{"compound": "Ge2Sb2Se2Te3", "space_group": "Cm", "system": "+1.5% (001) biaxial strain", "method": "MACE-MPA-0 (machine-learned potential)", "average volume per atom [Å³/atom]": 31.6}